Calculated properties

AuCaZn$_3$ (space group I4mm) was studied in GGA-PBEsol, where its formation energy equals -0.4 eV/atom. Cd$_3$S$_3$Se$_2$Sn$_2$ (space group Imm2) was studied in TM (remark: doubtful: it includes the strain energy of another functional's geometry), where its formation energy equals -0.3 eV/atom. Fe$_2$Ni$_2$Pt$_3$ (space group C2/m) was studied in GGA-PBEsol, where its formation energy equals -0.1 eV/atom. NO$_2$SiY (space group Imma) was studied in HSE, where its formation energy equals -2.5 eV/atom.